Computed values

## Na3CeY3Se8 (R-3m)
r2SCAN+rVV10 results
energy above the ground-state hull: 43 meV atom⁻¹
cohesive energy per atom: 4.76 eV per atom
crystal density: 4.56 g/cc

## Y6CP2Te3 (C2/m, #12)
r2SCAN results
interband contribution to ε_2 at 0.5 eV: 1.6
interband contribution to ε_2 at 0.75 eV: 0.54
interband contribution to ε_2 at 1 eV: 0.59
interband contribution to ε_2 at 1.25 eV: 0.87
interband contribution to ε_2 at 1.5 eV: 0.93
interband contribution to ε_2 at 2 eV: 5.9

## BaCuZnGa2 (I-4m2, #119)
r2SCAN results
plasma energy: 4.71 eV
root-mean-square Fermi velocity: 5.47 ×10⁵ m/s
interconnect figure of merit ρλ: 14.3 ×10⁻¹⁶ Ω m²
minimum plasma frequency: 4.67 eV
maximum plasma frequency: 4.78 eV
ρλ product along the best axis: 13.3 ×10⁻¹⁶ Ω m²

## Ag3TaI2F6 (C2/m, #12)
r2SCAN results
conduction-band effective mass: 0.49 mₑ

## MgMn2RuC (P4/mmm, #123)
r2SCAN results
wavelength of the reflectance dip: 480 nm
R at the reflectance dip: 45 %

## Rb3LiCd2F9 (P-3m1)
r2SCAN results
number of electrons in occupied 4p states per Rb atom: 6.0
centroid of the occupied Rb 4p PDOS (E_F = 0): -7.37 eV
number of electrons in occupied 4d states per Cd atom: 9.8
centroid of the occupied Cd 4d PDOS (E_F = 0): -5.53 eV
number of electrons in occupied 2p states per F atom: 5.7
centroid of the occupied F 2p PDOS (E_F = 0): -1.62 eV

## Ca3Ga3SbSi2O14 (P321, #150)
r2SCAN results
pressure coefficient of the band gap dE_g/dP: 55.2 meV/GPa
calculated dE_g/d ln V: -6.35 eV
calculated slope of the minimum direct gap vs. ln(V/V_0): -6.21 eV
bulk modulus (K): 115 GPa

## Zn2MnO4 (P4_322, #95)
r2SCAN+U results
m_e* in the ab plane: 27 mₑ
electron effective mass m_e* along the c direction: 1.9 mₑ

## NiBrCl (Pmn2_1, #31)
r2SCAN+U+rVV10 results
calculated minimum vertical gap between the valence and conduction bands: 2.67 eV

## La2IrPd3In2 (P3m1, #156)
r2SCAN results
avg. Bader charge (La): 1.54 e
avg. Bader charge (Ir): -1.33 e
avg. Bader charge (Pd): -0.81 e
avg. Bader charge (In): 0.35 e

## ScCoH3 (Cmcm, #63)
r2SCAN results
cell volume per atom: 7.8 Å^3/atom

## InGa3Sn (P-1, #2)
r2SCAN results
In-site V_zz: -6.54 ×10²¹ V/m²
asymmetry parameter η of the In EFG tensor: 0.40
absolute value of the nuclear quadrupole coupling constant of indium: 122 MHz
highest In NQR frequency: 20.1 MHz
Sn-site V_zz: -8.24 ×10²¹ V/m²
asymmetry parameter η of the Sn EFG tensor: 0.33

## Tl2Nb3Cl9 (C2/m, #12)
r2SCAN+rVV10 results
calculated band gap E_g: 1.10 eV

## Rb3IO5 (Cmcm)
r2SCAN results
average atomic basin volume of rubidium from Bader analysis: 25.8 Å3
average atomic basin volume of iodine from Bader analysis: 10.8 Å3
average atomic basin volume of oxygen from Bader analysis: 17.4 Å3

## Sr8N4S (F-43m, #216)
r2SCAN+rVV10 results
conduction-band effective mass: 1.60 mₑ

## ordered Y2CTe0.5Se0.5 (P-6m2, #187)
HSE06 results
calculated E_g^SOC: 0.00 eV

## SrCrF6 (R-3, #148)
r2SCAN+U results
ratio of bulk to shear moduli (K/G): 1.56
speed of longitudinal sound waves: 2.63 km s⁻¹
transverse sound velocity: 1.55 km s⁻¹
mean sound velocity v_m: 1.72 km s⁻¹
T_Debye: 208 K
minimum lattice thermal conductivity κ_min: 0.53 W/m-K

## C19H18OS (P-1, #2)
r2SCAN+rVV10 results
m*_DOS (electrons): 6.5 mₑ
effective density of states for electrons at T = 300 K: 4.2e+20 cm⁻³
energy of the next conduction band above the lowest one: 0.01 eV
hole eff. mass: 3.9 mₑ
effective hole mass for density of states calculations: 4.8 mₑ
effective density of states in the valence band at 300 K: 2.6e+20 cm⁻³

## Sr2NpZrO6 (C2/m, #12)
r2SCAN results
effective mass of holes in the b direction: 11 mₑ
effective hole mass along a direction tilted 19° from the normal to the a–b plane: 14 mₑ

## SrFe(CO3)2 (P-1)
HSE06 results
calculated band gap E_g: 3.94 eV

## Nd3CuSiS7 (P6_3, #173)
HSE06 results
remark: 4f levels left out
calculated band gap E_g: 2.53 eV

## NaPu2F8 (P-1)
r2SCAN+U results
Na-site V_zz: -1.25 ×10²¹ V/m²
asymmetry parameter η of the Na EFG tensor: 0.33
absolute value of the nuclear quadrupole coupling constant of sodium: 3.15 MHz
highest Na NQR frequency: 1.61 MHz

## Na2BeSnCl6 (R3)
HSE06 results
calculated minimum vertical gap between the valence and conduction bands: 4.96 eV
calculated E_g^SOC: 4.86 eV
calculated E_g^dir (with SOC): 4.91 eV

## Mn2Ni5Pt (Pbam, #55)
r2SCAN results
Fermi-level density of states g(E_F) in the presence of SOC: 0.45 per eV per atom
SOC-corrected cohesive energy: 4.57 eV per atom